{"formula": "baddeleyite (ZrO2)", "case": "vacancy–Ga defect pair (V_O–Ga_Zr), most favourable atomic arrangement for each defect charge", "xc": "DD-r2SCAN", "remark": "not checked against measurements", "trace of the relaxation volume tensor for q = +2, EF at the VBM [Å^3]": -3.5, "defect relaxation volume in charge state +2 at EF = E_CBM [Å^3]": -2.9}